Computed values

Task: estimate the PET-OMat-S (machine-learned potential) result for Ir3Al3Si in R-3m (on the lattice of Co3Al3Si).
Answer: second-order elastic constant C44 145.4 GPa, ν (Hill average) 0.331, longitudinal wave speed c_L in a polycrystal 7.073 km s⁻¹, transverse wave speed c_T in a polycrystalline solid 3.552 km s⁻¹ and Debye temperature (elastic) 508.8 K

Task: estimate the MACE-MPA-0 (machine-learned potential) result for tetragonal Ta₄RhSi in I422, no. 97.
Answer: second-order elastic constant C44 75.02 GPa, ν (Hill average) 0.364, longitudinal wave speed c_L in a polycrystal 5.075 km s⁻¹, transverse wave speed c_T in a polycrystalline solid 2.349 km s⁻¹ and Debye temperature (elastic) 307.6 K

Task: estimate the PET-OMat-S (machine-learned potential) result for trigonal Sn₅Ge₄Si₃ in P3m1, no. 156.
Answer: second-order elastic constant C44 24.67 GPa, ν (Hill average) 0.257, empirically estimated Vickers hardness 4.240 GPa, longitudinal wave speed c_L in a polycrystal 4.226 km s⁻¹, transverse wave speed c_T in a polycrystalline solid 2.419 km s⁻¹ and Debye temperature (elastic) 263.7 K

Task: estimate the r2SCAN result for cubic CrSn₁₂ in Im3̄, no. 204.
Answer: second-order elastic constant C44 6.18 GPa, maximum site-projected spin moment 4.063 μB, ν (Hill average) 0.434, longitudinal wave speed c_L in a polycrystal 2.809 km s⁻¹, transverse wave speed c_T in a polycrystalline solid 0.956 km s⁻¹ and Debye temperature (elastic) 108.8 K

Q: What does PET-MAD-S 1.6 (machine-learned potential) give for ScRh5Sb in P4/mmm?
A: The second-order elastic constant C44 is 84.98 GPa, the ν (Hill average) is 0.346, the longitudinal wave speed c_L in a polycrystal is 5.001 km s⁻¹, the transverse wave speed c_T in a polycrystalline solid is 2.429 km s⁻¹ and the Debye temperature (elastic) is 320.2 K.

Task: estimate the PET-OMat-S (machine-learned potential) result for tetragonal Y₄SiSe₃ in I4/mmm, no. 139.
Answer: second-order elastic constant C44 25.73 GPa, ν (Hill average) 0.256, longitudinal wave speed c_L in a polycrystal 4.926 km s⁻¹, transverse wave speed c_T in a polycrystalline solid 2.820 km s⁻¹ and Debye temperature (elastic) 322.0 K

Q: What does PET-OMat-S (machine-learned potential) give for tetragonal CaY₂Pt₃ in P4/mmm, no. 123?
A: The second-order elastic constant C44 is 30.03 GPa, the ν (Hill average) is 0.333, the longitudinal wave speed c_L in a polycrystal is 3.507 km s⁻¹, the transverse wave speed c_T in a polycrystalline solid is 1.757 km s⁻¹ and the Debye temperature (elastic) is 210.7 K.

Task: estimate the PET-MAD-S 1.6 (machine-learned potential) result for rhombohedral LiAg₂BiCl₆ in R3, no. 146.
Answer: second-order elastic constant C44 8.10 GPa, ν (Hill average) 0.386, longitudinal wave speed c_L in a polycrystal 3.084 km s⁻¹, transverse wave speed c_T in a polycrystalline solid 1.331 km s⁻¹ and Debye temperature (elastic) 154.2 K